ordered W0.375Mo0.625N (C2/m, monoclinic), uniaxial strain ∥ [001]: +1% by r2SCAN meta-GGA -> longest distance from W to its first shell of neighbours 2.205 Å, mean transverse strain -0.231 %
MgBeSe2 (R-3m) by DFT (PBEsol) -> shear modulus (Hill average) 40.70 GPa, Young's modulus (Hill average) 104.1 GPa, elastic constant C11 129.6 GPa, elastic constant C12 62.66 GPa, elastic constant C13 38.77 GPa
Sc4AsN3 (Cm) by DFT (PBEsol) (remark: without LO-TO splitting) -> top optical phonon 590 cm-1
ZnCd2SeTe2 (P3m1, trigonal), (10-10)-plane biaxial strain: +1.6%, cell clamped out of plane by PET-OMAD-S (machine-learned potential) -> energy relative to the unstrained cell 4.908 meV/atom, mean in-plane stress, positive in tension 1.574 GPa
Sr3HfTi2O9 (P4/mmm) by DFT (PBE) -> mean electron mass 0.66 m_e
NbTaSrLi2O7 (Cmmm, orthorhombic) by DFT (PBEsol) -> density 5.745 g/cm³, mean distance to the nearest neighbour 2.028 Å, lattice constant a 5.583 Å, lattice constant b 18.08 Å, lattice constant c 5.583 Å
Hf2ZrTiS8 (I-42m) by SevenNet-l3i5+D3(BJ) (machine-learned potential) -> energy of formation -1.41 eV/atom
SnAl2BaO6 (I-42m, tetragonal) by HSE06@PBE -> computed band gap 2.29 eV